Computed values

Compound & Space group & Case & Functional & γ$_{surf}$ [J/m²] \\
\hline
indium(III) fluoride(01$\bar{1}$8) surface & R$\bar{3}$c & - & r²SCAN+rVV10 & 0.98 \\
CdCu$_2$In$_2$Se$_5$(312) surface & Cm & - & r²SCAN & 0.41 \\
CaCu10Zn2 & Fmmm & (012) surface & r²SCAN & 1.40 \\
arsenopyrite-type FeSSb(100) surface & - & treated as non-magnetic & r²SCAN & 1.08 \\
LuTaO4 & P2/c & (11-1) surface & r²SCAN & 1.03 \\
I$_5$In$_3$Sn(110) surface & P2$_1$2$_1$2$_1$ & - & r²SCAN+rVV10 & 0.21 \\
In$_3$Sb$_3$Tm$_{10}$(10$\bar{1}$0) surface & P$\bar{6}$2m & - & r²SCAN+rVV10 & 1.32 \\
GaNiTi(30$\bar{3}$2) surface & P$\bar{6}$2m & - & r²SCAN & 1.96 \\
Ba$_2$BiO$_6$Y(311) surface & Fm$\bar{3}$m & - & r²SCAN+rVV10 & 1.33 \\
skutterudite Co$_4$KSb$_{12}$(301) surface & - & - & r²SCAN & 0.85 \\
ThMn2Co3 & P6/mmm & (11-21) surface & r²SCAN & 1.78 \\
ZnZrNb2O8 & P2 & (110) surface & r²SCAN & 1.35 \\
Ca3PN & Pm-3m & (110) surface & r²SCAN+rVV10 & 0.96 \\
CdNi$_2$O$_6$Te(0001) surface & R3 & - & r²SCAN+U & 0.85 \\
PdSbSnSr(001) surface & Cmcm & - & r²SCAN+rVV10 & 0.77 \\
Ta3B2 & P4/mbm & (210) surface & r²SCAN & 3.57 \\